DFT results

monoclinic Pd3LiPt6 [No. 6] by LAK (remark: doubtful: it includes the strain energy of another functional's geometry) → energy of mixing from Pt3Pd2 and Pt3Li2 in the R-3m structure -18.97 meV/atom